H|Si2Ge1|H at +2% strain with 12×10¹² electrons per cm² by r2SCAN → Stark shift of the band gap -95 meV, SiO₂-equivalent thickness of the total gate capacitance 1.71 nm
H|Ge1Si1|Br at −2% strain with 5×10¹² electrons per cm² by LDA (rigid bands) → Stark shift of the band gap 28 meV